Formula, Symmetry, Theory, Density of electronic states at ε_F [per eV per atom]
CsH2TeCl8, "P-1, #2", r²SCAN+rVV10, 0.70